Simulation summary

formula & case & method & remark & shortest bond from adsorbate W to surface Ti [Å] & shortest bond from adsorbate Cl to surface Ti [Å] & shortest bond from adsorbate W to surface Si [Å] & largest change in W-Cl bond length on adsorption [Å] \\
\hline
WCl5 adsorbed on a bare TiSi2 (C54) (001) slab & molecular adsorption, coverage 0.64 nm⁻² & r2SCAN+rVV10 & the thin slab distorts; the surface is metastable, as it has a lower form; at best metastable, as a reacted form is lower in r2SCAN+rVV10 & 3.10 & 2.35 & 2.49 & 0.381 \\